1. bare W(100), one impact of a neutral 25 eV He atom, incident along the normal, on a line that passes 0.46 Å from W at the top and 1.80 Å from W 1.5 Å below the top, slab at 0 K, depths below the host's highest atom, negative above it: r2SCAN molecular dynamics (remark: one trajectory, not a mean) depth coordinate of the projectile at time 0.4 fs -3.47 Å, depth coordinate of the projectile at time 2.2 fs -2.82 Å, depth coordinate of the projectile at time 4.1 fs -2.17 Å, depth coordinate of the projectile at time 6 fs -1.52 Å, depth coordinate of the projectile at time 8.5 fs -0.87 Å, depth coordinate of the projectile at time 11 fs -1.05 Å
2. amorphous InGaZnO₄ with an O vacancy, quenched at a rate of 3 K/ps, 168-atom sample no. 6, Fermi level at the conduction band minimum, against ½O2: r²SCAN (remark: a learned potential made the glass; not checked against measurements) defect formation energy at the lowest-energy site, q = +2 1.99 eV, defect formation energy at the lowest-energy site, q = 0 2.88 eV